Relaxed structures from a DFT study of Hf(CH3O)(MeCp)2(CH3)(NH3) adsorbed on Hf/N-terminated HfN(100)

They can include metastable forms and reference structures, such as a clean host or a free molecule. Learned potentials proposed many of the starting structures, and made any amorphous part.

A slab (C14H23Hf61N61O), relaxed in rev-vdW-DF2 with the first 60 atoms held:
160
Lattice="13.205 0 0 -6.2141 11.6514 0 0 0 27.5" pbc="T T F"
N 0.01 0 6
Hf 8.166 0.388 6
N 3.117 0.777 6
Hf 11.273 1.165 6
N 6.224 1.554 6
Hf 1.175 1.942 6
N 9.331 2.33 6
Hf 4.282 2.719 6
N -0.767 3.107 6
Hf 7.389 3.495 6
N 2.34 3.884 6
Hf 10.496 4.272 6
N 5.447 4.661 6
Hf 0.398 5.049 6
N 8.554 5.437 6
Hf 3.505 5.826 6
N -1.544 6.214 6
Hf 6.613 6.603 6
N 1.563 6.991 6
Hf -3.485 7.379 6
N 4.671 7.768 6
Hf -0.378 8.156 6
N 7.778 8.544 6
Hf 2.729 8.933 6
N -2.32 9.321 6
Hf 5.836 9.71 6
N 0.787 10.098 6
Hf -4.262 10.486 6
N 3.894 10.875 6
Hf -1.155 11.263 6
Hf 0.01 0 8.265
N 8.166 0.388 8.265
Hf 3.117 0.777 8.265
N 11.273 1.165 8.265
Hf 6.224 1.554 8.265
N 1.175 1.942 8.265
Hf 9.331 2.33 8.265
N 4.282 2.719 8.265
Hf -0.767 3.107 8.265
N 7.389 3.495 8.265
Hf 2.34 3.884 8.265
N 10.496 4.272 8.265
Hf 5.447 4.661 8.265
N 0.398 5.049 8.265
Hf 8.554 5.437 8.265
N 3.505 5.826 8.265
Hf -1.544 6.214 8.265
N 6.613 6.603 8.265
Hf 1.563 6.991 8.265
N -3.485 7.379 8.265
Hf 4.671 7.768 8.265
N -0.378 8.156 8.265
Hf 7.778 8.544 8.265
N 2.729 8.933 8.265
Hf -2.32 9.321 8.265
N 5.836 9.71 8.265
Hf 0.787 10.098 8.265
N -4.262 10.486 8.265
Hf 3.894 10.875 8.265
N -1.155 11.263 8.265
Hf 8.162 0.376 10.53
Hf 11.277 1.168 10.528
Hf 1.175 1.944 10.531
Hf 4.282 2.721 10.532
Hf 7.389 3.495 10.532
Hf 10.497 4.278 10.53
Hf 0.398 5.07 10.535
Hf 3.495 5.838 10.534
Hf 6.614 6.6 10.532
Hf -3.478 7.378 10.512
Hf -0.365 8.158 10.53
Hf 5.839 9.713 10.523
Hf -4.258 10.487 10.534
Hf -1.149 11.249 10.537
N 0.014 0.002 10.566
N 3.122 0.773 10.571
N 6.223 1.549 10.568
N 9.331 2.325 10.571
N -0.763 3.12 10.574
N 2.337 3.891 10.561
N 5.442 4.665 10.573
N 8.557 5.44 10.556
N -1.541 6.221 10.572
N 1.563 6.994 10.604
N 4.67 7.769 10.577
N 7.782 8.544 10.57
Hf 2.716 8.928 10.558
N -2.317 9.316 10.581
N 0.785 10.089 10.596
N 3.894 10.872 10.573
Hf 0.017 0.002 12.724
Hf 3.116 0.783 12.721
Hf 6.218 1.562 12.718
Hf 9.33 2.336 12.719
Hf -0.768 3.095 12.721
Hf 2.343 3.885 12.707
Hf 5.453 4.657 12.725
Hf 8.545 5.433 12.711
Hf 4.7 7.766 12.727
N -0.4 8.127 12.701
Hf 7.784 8.544 12.72
Hf 3.923 10.895 12.72
N 8.174 0.401 12.822
N 0.39 5.05 12.822
N 3.506 5.827 12.836
Hf -1.578 6.212 12.779
N -3.501 7.376 12.761
Hf -2.341 9.317 12.769
N 5.847 9.714 12.849
Hf 0.791 10.11 12.82
N -1.161 11.264 12.844
N 11.278 1.172 12.854
N 1.175 1.948 12.857
N 4.281 2.724 12.863
N 7.388 3.493 12.863
N 10.492 4.269 12.852
N 6.622 6.602 12.861
Hf 1.554 7.015 12.884
N 2.769 8.946 12.854
N -4.262 10.49 12.857
H -0.563 8.528 14.639
H 3.104 9.078 14.804
H 1 11.229 14.826
H 1.22 4.726 15.226
O 1.473 6.794 15.155
H 2.919 5.315 15.402
H -1.033 5.896 15.417
C -1.724 6.748 15.392
C -1.337 8.147 15.372
H 8.353 5.449 15.467
C -2.531 8.903 15.598
H 9.877 4.534 15.677
C 1.864 5.514 15.665
H -2.59 9.993 15.662
C 0.568 10.697 15.707
C -3.085 6.68 15.778
H -0.488 11.016 15.761
C -3.575 8.001 15.884
N 3.041 9.081 15.851
C 9.326 5.428 16.004
H 8.607 8.275 16.15
H 3.758 8.424 16.186
H 3.323 10.019 16.163
Hf 0.839 8.477 16.259
H 1.092 11.23 16.528
H 1.756 5.466 16.757
H 9.058 5.291 17.065
H 3.279 6.313 18.131
H -1.594 7.883 18.161
H 0.37 6.054 18.292
C -0.536 8.094 18.31
C 0.509 7.131 18.36
H -0.479 10.325 18.431
C 1.75 7.808 18.538
C 0.049 9.375 18.455
H 3.907 7.918 18.578
C 1.452 9.201 18.583
H 2.187 9.996 18.709
C 3.099 7.194 18.765
H 3.202 6.864 19.811

A slab (C14H23Hf61N61O), relaxed in rev-vdW-DF2 with the first 60 atoms held:
160
Lattice="13.205 0 0 -6.2141 11.6514 0 0 0 27.5" pbc="T T F"
N 0.01 0 6
Hf 8.166 0.388 6
N 3.117 0.777 6
Hf 11.273 1.165 6
N 6.224 1.554 6
Hf 1.175 1.942 6
N 9.331 2.33 6
Hf 4.282 2.719 6
N -0.767 3.107 6
Hf 7.389 3.495 6
N 2.34 3.884 6
Hf 10.496 4.272 6
N 5.447 4.661 6
Hf 0.398 5.049 6
N 8.554 5.437 6
Hf 3.505 5.826 6
N -1.544 6.214 6
Hf 6.613 6.603 6
N 1.563 6.991 6
Hf -3.485 7.379 6
N 4.671 7.768 6
Hf -0.378 8.156 6
N 7.778 8.544 6
Hf 2.729 8.933 6
N -2.32 9.321 6
Hf 5.836 9.71 6
N 0.787 10.098 6
Hf -4.262 10.486 6
N 3.894 10.875 6
Hf -1.155 11.263 6
Hf 0.01 0 8.265
N 8.166 0.388 8.265
Hf 3.117 0.777 8.265
N 11.273 1.165 8.265
Hf 6.224 1.554 8.265
N 1.175 1.942 8.265
Hf 9.331 2.33 8.265
N 4.282 2.719 8.265
Hf -0.767 3.107 8.265
N 7.389 3.495 8.265
Hf 2.34 3.884 8.265
N 10.496 4.272 8.265
Hf 5.447 4.661 8.265
N 0.398 5.049 8.265
Hf 8.554 5.437 8.265
N 3.505 5.826 8.265
Hf -1.544 6.214 8.265
N 6.613 6.603 8.265
Hf 1.563 6.991 8.265
N -3.485 7.379 8.265
Hf 4.671 7.768 8.265
N -0.378 8.156 8.265
Hf 7.778 8.544 8.265
N 2.729 8.933 8.265
Hf -2.32 9.321 8.265
N 5.836 9.71 8.265
Hf 0.787 10.098 8.265
N -4.262 10.486 8.265
Hf 3.894 10.875 8.265
N -1.155 11.263 8.265
Hf 8.168 0.388 10.534
Hf 11.283 1.178 10.535
Hf 1.16 1.948 10.527
Hf 4.282 2.719 10.534
Hf 7.394 3.509 10.532
Hf 10.505 4.287 10.517
Hf 0.373 5.045 10.51
Hf 3.506 5.826 10.535
Hf 6.622 6.597 10.534
Hf -3.48 7.364 10.533
Hf -0.386 8.148 10.527
Hf 2.728 8.934 10.535
Hf 5.834 9.709 10.531
Hf -4.262 10.486 10.529
Hf -1.154 11.261 10.531
N 0.01 0.003 10.578
N 3.111 0.779 10.57
N 6.228 1.558 10.567
N 9.338 2.343 10.564
N -0.765 3.114 10.628
N 2.329 3.885 10.568
N 5.449 4.662 10.561
N 8.559 5.439 10.601
N -1.549 6.21 10.585
N 1.556 6.984 10.578
N 4.673 7.765 10.571
N 7.781 8.539 10.575
N -2.322 9.315 10.577
N 0.785 10.092 10.564
N 3.897 10.881 10.565
Hf 3.121 0.776 12.717
Hf 6.215 1.548 12.717
Hf 9.317 2.308 12.699
Hf 2.348 3.885 12.716
N 10.458 4.291 12.695
Hf 5.439 4.66 12.713
N 0.409 5.054 12.711
Hf 1.568 6.99 12.732
Hf 4.665 7.772 12.722
Hf 7.774 8.553 12.719
Hf -2.322 9.332 12.724
Hf 0.792 10.105 12.718
Hf 3.893 10.867 12.719
Hf -6.206 11.647 12.726
N 1.186 1.931 12.809
N 7.387 3.489 12.838
N 6.617 6.603 12.831
N -3.484 7.386 12.838
N -0.378 8.163 12.846
N 8.165 0.389 12.867
N 11.276 1.172 12.865
N 4.28 2.716 12.867
Hf -0.748 3.126 12.932
Hf 8.567 5.432 12.865
N 3.501 5.826 12.86
Hf -1.521 6.23 12.856
N 2.727 8.933 12.867
N 5.834 9.71 12.863
N -4.263 10.489 12.859
N -1.156 11.262 12.863
H 10.938 3.48 14.628
O 8.629 5.256 15.155
C -1.461 5.552 15.16
C -1.569 4.033 15.328
H 2.703 3.964 15.264
H 6.551 4.984 15.298
C -0.165 3.54 15.353
H 9.561 1.454 15.459
H 7.124 6.673 15.475
C -0.068 5.845 15.584
H -2.264 6.19 15.624
H 0.09 2.536 15.725
C 0.667 4.675 15.667
C 7.361 5.623 15.715
H 0.333 6.853 15.731
H 7.284 2.827 15.939
C 2.124 4.568 16
H 2.609 5.553 16.061
C 9.3 1.977 16.383
C 8.1 2.682 16.644
Hf 9.921 4.441 16.687
H 7.35 5.508 16.809
H 2.283 4.039 16.957
C 10.112 2.043 17.542
H -0.717 5.184 17.565
H 8.883 6.999 17.573
H 11.097 1.59 17.651
C 8.173 3.191 17.969
C 9.613 6.294 18.007
N -1.365 4.553 18.071
H -0.861 3.668 18.169
H -2.671 6.884 18.177
C 9.414 2.782 18.539
H 7.401 3.759 18.485
H -1.525 4.943 19.004
H 9.223 6.036 19.011
C 9.837 2.991 19.961
H 10.912 2.801 20.098
H 9.617 4.011 20.311
H 9.302 2.296 20.627

A slab (C14H23Hf61N61O), relaxed in rev-vdW-DF2 with the first 60 atoms held:
160
Lattice="13.205 0 0 -6.2141 11.6514 0 0 0 27.5" pbc="T T F"
N 0.01 0 6
Hf 8.166 0.388 6
N 3.117 0.777 6
Hf 11.273 1.165 6
N 6.224 1.554 6
Hf 1.175 1.942 6
N 9.331 2.33 6
Hf 4.282 2.719 6
N -0.767 3.107 6
Hf 7.389 3.495 6
N 2.34 3.884 6
Hf 10.496 4.272 6
N 5.447 4.661 6
Hf 0.398 5.049 6
N 8.554 5.437 6
Hf 3.505 5.826 6
N -1.544 6.214 6
Hf 6.613 6.603 6
N 1.563 6.991 6
Hf -3.485 7.379 6
N 4.671 7.768 6
Hf -0.378 8.156 6
N 7.778 8.544 6
Hf 2.729 8.933 6
N -2.32 9.321 6
Hf 5.836 9.71 6
N 0.787 10.098 6
Hf -4.262 10.486 6
N 3.894 10.875 6
Hf -1.155 11.263 6
Hf 0.01 0 8.265
N 8.166 0.388 8.265
Hf 3.117 0.777 8.265
N 11.273 1.165 8.265
Hf 6.224 1.554 8.265
N 1.175 1.942 8.265
Hf 9.331 2.33 8.265
N 4.282 2.719 8.265
Hf -0.767 3.107 8.265
N 7.389 3.495 8.265
Hf 2.34 3.884 8.265
N 10.496 4.272 8.265
Hf 5.447 4.661 8.265
N 0.398 5.049 8.265
Hf 8.554 5.437 8.265
N 3.505 5.826 8.265
Hf -1.544 6.214 8.265
N 6.613 6.603 8.265
Hf 1.563 6.991 8.265
N -3.485 7.379 8.265
Hf 4.671 7.768 8.265
N -0.378 8.156 8.265
Hf 7.778 8.544 8.265
N 2.729 8.933 8.265
Hf -2.32 9.321 8.265
N 5.836 9.71 8.265
Hf 0.787 10.098 8.265
N -4.262 10.486 8.265
Hf 3.894 10.875 8.265
N -1.155 11.263 8.265
Hf 8.164 0.388 10.534
Hf 11.28 1.161 10.533
Hf 1.165 1.931 10.529
Hf 4.287 2.719 10.528
Hf 7.387 3.492 10.533
Hf 10.498 4.269 10.535
Hf 0.402 5.049 10.531
Hf 3.509 5.826 10.53
Hf 6.615 6.609 10.535
Hf -3.482 7.392 10.514
Hf -0.388 8.164 10.539
Hf 2.726 8.933 10.529
Hf 5.849 9.716 10.542
Hf -4.265 10.475 10.525
Hf -1.157 11.247 10.538
N 3.114 0.77 10.574
N 6.22 1.547 10.567
N 9.333 2.328 10.574
N -0.765 3.106 10.557
N 2.341 3.877 10.569
N 5.451 4.665 10.565
N 8.557 5.441 10.57
N -1.545 6.218 10.566
N 1.561 6.994 10.57
N 4.674 7.774 10.578
N 7.78 8.547 10.563
N -2.327 9.326 10.596
N 0.786 10.095 10.577
N 3.898 10.874 10.579
N -6.201 11.647 10.595
Hf 3.133 0.79 12.707
Hf 6.228 1.556 12.725
Hf 9.322 2.334 12.725
Hf -0.766 3.111 12.707
Hf 2.346 3.894 12.718
Hf 5.448 4.655 12.723
Hf 8.554 5.434 12.721
Hf -1.537 6.212 12.715
Hf 1.568 6.988 12.722
N -3.474 7.357 12.748
Hf 4.669 7.763 12.727
Hf 0.783 10.099 12.732
N -4.279 10.518 12.732
Hf 3.885 10.875 12.726
N 11.277 1.164 12.837
N 1.184 1.945 12.817
N -0.363 8.15 12.847
Hf 7.796 8.511 12.758
N 5.824 9.71 12.849
Hf -6.187 11.645 12.845
N 8.164 0.387 12.861
N 4.284 2.719 12.856
N 7.389 3.493 12.865
N 10.495 4.272 12.86
N 0.403 5.048 12.864
N 3.507 5.825 12.859
N 6.61 6.595 12.854
N 2.73 8.933 12.854
Hf -2.346 9.284 12.854
N -1.164 11.259 12.867
H 7.552 9.362 14.784
O 0.212 0.157 15.177
H 0.338 2.241 15.223
C -3.403 9.504 15.216
H 11.864 1.558 15.316
H -2.311 5.362 15.273
H -3.16 10.575 15.271
C -4.777 8.963 15.377
C -0.292 1.427 15.634
C 8.601 7.537 15.643
C -2.503 8.456 15.574
H -1.43 8.572 15.743
H 7.783 6.829 15.787
C -3.244 7.262 15.819
H 5.422 8.384 16.128
H 4.606 10.954 16.082
C -2.65 5.928 16.166
H -0.243 1.506 16.733
H 9.819 5.279 16.666
H -1.776 6.032 16.829
C 5.561 9.114 16.925
C 5.133 10.466 16.901
Hf -5.598 10.573 16.854
H 2.293 1.155 17.191
H -4.015 8.342 17.826
H -3.095 9.697 17.926
C 1.772 0.55 17.962
N -4.032 9.331 18.12
C 5.544 11.08 18.117
C 6.224 8.892 18.157
H 11.562 0.456 18.417
H 1.133 1.262 18.517
H 6.674 7.95 18.471
H 2.557 0.234 18.673
C 6.219 10.102 18.907
H -4.175 9.384 19.131
C 6.734 10.297 20.3
H -5.907 11.236 20.404
H 7.383 9.465 20.614
H 5.901 10.332 21.021

A slab (C14H23Hf61N61O), relaxed in rev-vdW-DF2 with the first 60 atoms held:
160
Lattice="13.205 0 0 -6.2141 11.6514 0 0 0 27.5" pbc="T T F"
N 0.01 0 6
Hf 8.166 0.388 6
N 3.117 0.777 6
Hf 11.273 1.165 6
N 6.224 1.554 6
Hf 1.175 1.942 6
N 9.331 2.33 6
Hf 4.282 2.719 6
N -0.767 3.107 6
Hf 7.389 3.495 6
N 2.34 3.884 6
Hf 10.496 4.272 6
N 5.447 4.661 6
Hf 0.398 5.049 6
N 8.554 5.437 6
Hf 3.505 5.826 6
N -1.544 6.214 6
Hf 6.613 6.603 6
N 1.563 6.991 6
Hf -3.485 7.379 6
N 4.671 7.768 6
Hf -0.378 8.156 6
N 7.778 8.544 6
Hf 2.729 8.933 6
N -2.32 9.321 6
Hf 5.836 9.71 6
N 0.787 10.098 6
Hf -4.262 10.486 6
N 3.894 10.875 6
Hf -1.155 11.263 6
Hf 0.01 0 8.265
N 8.166 0.388 8.265
Hf 3.117 0.777 8.265
N 11.273 1.165 8.265
Hf 6.224 1.554 8.265
N 1.175 1.942 8.265
Hf 9.331 2.33 8.265
N 4.282 2.719 8.265
Hf -0.767 3.107 8.265
N 7.389 3.495 8.265
Hf 2.34 3.884 8.265
N 10.496 4.272 8.265
Hf 5.447 4.661 8.265
N 0.398 5.049 8.265
Hf 8.554 5.437 8.265
N 3.505 5.826 8.265
Hf -1.544 6.214 8.265
N 6.613 6.603 8.265
Hf 1.563 6.991 8.265
N -3.485 7.379 8.265
Hf 4.671 7.768 8.265
N -0.378 8.156 8.265
Hf 7.778 8.544 8.265
N 2.729 8.933 8.265
Hf -2.32 9.321 8.265
N 5.836 9.71 8.265
Hf 0.787 10.098 8.265
N -4.262 10.486 8.265
Hf 3.894 10.875 8.265
N -1.155 11.263 8.265
Hf 8.167 0.388 10.533
Hf 11.276 1.164 10.531
Hf 1.176 1.943 10.532
Hf 4.289 2.733 10.534
Hf 7.379 3.505 10.547
Hf 10.495 4.272 10.534
Hf 0.4 5.048 10.533
N 8.556 5.436 10.533
Hf 3.515 5.816 10.533
Hf 6.609 6.588 10.548
Hf -3.486 7.377 10.535
Hf -0.381 8.159 10.529
Hf 2.728 8.935 10.532
Hf 5.836 9.711 10.533
Hf -4.262 10.486 10.53
Hf -1.153 11.263 10.532
N 0.012 0 10.568
N 3.122 0.782 10.571
N 6.223 1.557 10.568
N 9.328 2.331 10.57
N -0.767 3.107 10.571
N 2.34 3.883 10.554
N 5.445 4.66 10.587
N -1.541 6.214 10.567
N 1.567 6.989 10.57
N 4.671 7.764 10.566
N 7.774 8.541 10.567
N -2.321 9.322 10.569
N 0.786 10.098 10.568
N 3.894 10.876 10.568
Hf 0.008 0.003 12.726
Hf 3.111 0.767 12.719
Hf 6.229 1.542 12.718
Hf 9.342 2.324 12.721
Hf -0.766 3.109 12.729
Hf 2.335 3.883 12.71
Hf 8.572 5.436 12.686
Hf -1.542 6.214 12.724
Hf 1.553 6.995 12.716
Hf 4.664 7.781 12.709
Hf 7.789 8.558 12.717
Hf -2.317 9.319 12.726
Hf 0.788 10.097 12.724
Hf 3.893 10.877 12.723
N 4.281 2.707 12.813
Hf 5.428 4.659 12.849
N 3.498 5.838 12.827
N 8.167 0.387 12.862
N 11.275 1.166 12.857
N 1.177 1.939 12.859
N 7.39 3.492 12.872
N 10.5 4.27 12.861
N 0.397 5.052 12.858
N 6.61 6.608 12.873
N -3.484 7.382 12.861
N -0.379 8.156 12.857
N 2.729 8.933 12.858
N 5.836 9.711 12.864
N -4.262 10.487 12.857
N -1.154 11.262 12.86
H 7.338 6.063 14.744
H 7.584 4.41 14.92
H 3.092 4.559 14.941
O 5.174 4.597 15.211
H 3.872 2.957 15.265
H 6.145 2.411 15.385
N 7.656 5.321 15.407
C 3.904 4.034 15.504
H 5.656 8.188 15.457
H 3.469 6.592 15.568
H 8.614 5.502 15.718
H 7.149 1.282 16.338
C 6.243 1.904 16.367
C 4.066 6.912 16.421
C 5.223 7.733 16.352
H 5.375 1.24 16.485
H 3.63 4.161 16.559
H 8.292 7.429 17.003
Hf 6.094 5.494 17.129
C 6.321 2.908 17.477
H 2.075 5.316 17.536
H 8.505 3.354 17.556
H 8.944 5.927 17.698
C 8.076 6.611 17.716
C 5.684 7.936 17.678
C 3.832 6.558 17.77
C 7.507 3.514 17.961
H 6.524 8.555 17.972
H 4.211 3.093 18.2
C 5.25 3.406 18.271
C 2.629 5.852 18.32
C 4.86 7.185 18.546
H 8.061 7.063 18.721
H 1.934 6.586 18.76
C 7.186 4.331 19.078
H 2.886 5.136 19.114
C 5.788 4.268 19.27
H 4.95 7.146 19.629
H 7.893 4.893 19.679
H 5.227 4.748 20.067

A slab (C14H23Hf61N61O), relaxed in rev-vdW-DF2 with the first 60 atoms held:
160
Lattice="13.205 0 0 -6.2141 11.6514 0 0 0 27.5" pbc="T T F"
N 0.01 0 6
Hf 8.166 0.388 6
N 3.117 0.777 6
Hf 11.273 1.165 6
N 6.224 1.554 6
Hf 1.175 1.942 6
N 9.331 2.33 6
Hf 4.282 2.719 6
N -0.767 3.107 6
Hf 7.389 3.495 6
N 2.34 3.884 6
Hf 10.496 4.272 6
N 5.447 4.661 6
Hf 0.398 5.049 6
N 8.554 5.437 6
Hf 3.505 5.826 6
N -1.544 6.214 6
Hf 6.613 6.603 6
N 1.563 6.991 6
Hf -3.485 7.379 6
N 4.671 7.768 6
Hf -0.378 8.156 6
N 7.778 8.544 6
Hf 2.729 8.933 6
N -2.32 9.321 6
Hf 5.836 9.71 6
N 0.787 10.098 6
Hf -4.262 10.486 6
N 3.894 10.875 6
Hf -1.155 11.263 6
Hf 0.01 0 8.265
N 8.166 0.388 8.265
Hf 3.117 0.777 8.265
N 11.273 1.165 8.265
Hf 6.224 1.554 8.265
N 1.175 1.942 8.265
Hf 9.331 2.33 8.265
N 4.282 2.719 8.265
Hf -0.767 3.107 8.265
N 7.389 3.495 8.265
Hf 2.34 3.884 8.265
N 10.496 4.272 8.265
Hf 5.447 4.661 8.265
N 0.398 5.049 8.265
Hf 8.554 5.437 8.265
N 3.505 5.826 8.265
Hf -1.544 6.214 8.265
N 6.613 6.603 8.265
Hf 1.563 6.991 8.265
N -3.485 7.379 8.265
Hf 4.671 7.768 8.265
N -0.378 8.156 8.265
Hf 7.778 8.544 8.265
N 2.729 8.933 8.265
Hf -2.32 9.321 8.265
N 5.836 9.71 8.265
Hf 0.787 10.098 8.265
N -4.262 10.486 8.265
Hf 3.894 10.875 8.265
N -1.155 11.263 8.265
Hf 8.156 0.37 10.532
Hf 11.278 1.171 10.53
Hf 1.173 1.95 10.54
Hf 4.279 2.721 10.533
Hf 7.392 3.495 10.531
Hf 10.508 4.283 10.487
Hf 0.397 5.059 10.511
Hf 3.493 5.83 10.488
Hf 6.612 6.598 10.532
Hf -3.473 7.38 10.519
Hf 2.712 8.925 10.515
Hf 5.838 9.706 10.535
Hf -4.251 10.481 10.544
Hf -1.152 11.245 10.531
N 0.011 0.003 10.566
N 3.12 0.778 10.573
N 6.221 1.549 10.575
N 9.331 2.327 10.575
N -0.762 3.12 10.591
N 2.337 3.89 10.609
N 5.446 4.66 10.579
N 8.559 5.445 10.594
N -1.537 6.221 10.578
N 1.555 6.991 10.581
N 4.665 7.766 10.601
Hf -0.377 8.149 10.597
N 7.78 8.536 10.572
N -2.319 9.314 10.591
N 0.782 10.084 10.591
N 3.893 10.869 10.57
N 3.552 5.812 12.649
Hf 0.016 0.005 12.723
Hf 3.109 0.793 12.718
Hf 6.226 1.558 12.717
Hf 9.332 2.333 12.728
N 10.465 4.257 12.654
Hf 5.449 4.663 12.734
N 0.396 5.034 12.708
Hf 7.751 8.543 12.713
Hf 3.92 10.884 12.707
N 8.172 0.39 12.837
N 4.285 2.717 12.849
Hf -0.804 3.106 12.782
Hf 2.36 3.913 12.808
Hf 8.571 5.405 12.765
N -3.495 7.37 12.762
Hf 4.649 7.745 12.784
N -0.38 8.138 12.835
N 2.742 8.94 12.758
Hf -2.362 9.33 12.844
Hf 0.824 10.095 12.843
N -1.153 11.27 12.823
N 11.274 1.162 12.851
N 1.171 1.966 12.884
N 7.388 3.488 12.859
Hf -1.554 6.147 12.881
N 6.621 6.599 12.855
Hf 1.618 6.937 12.891
N 5.827 9.705 12.872
N -4.269 10.487 12.876
H 1.593 10.712 14.896
Hf -0.306 7.969 15.035
O -2.085 9.182 15.006
C -1.299 4.278 15.218
C 2.173 5.229 15.197
C 1.886 6.694 15.208
C -1.688 5.714 15.268
C 3.25 7.275 15.334
H -3.947 7.685 15.293
C 10.764 3.473 15.425
H -0.278 3.926 15.372
H 1.403 4.487 15.406
C 0.913 9.961 15.369
H -3.422 10.71 15.431
H 10.767 2.388 15.546
C 9.635 4.323 15.547
C 3.549 5.011 15.492
C 10.052 5.668 15.477
H 3.431 8.336 15.526
C 4.204 6.257 15.585
H 6.08 7.358 15.625
H 4.005 4.039 15.697
H 8.616 3.999 15.769
H 6.25 5.607 15.848
C -2.632 10.114 15.922
C 9.253 6.827 15.983
H 0.225 10.594 15.962
H -1.152 6.292 16.111
C 5.605 6.471 16.076
H 1.189 6.986 16.114
H 1.604 9.468 16.082
H 8.216 6.535 16.186
H -1.86 10.81 16.299
H -3.101 9.597 16.781
H -3.527 7.192 16.943
H 5.618 6.615 17.171
N -0.58 8.333 17.461
H -1.566 8.423 17.732
H -0.115 9.207 17.739
H -0.185 7.59 18.043
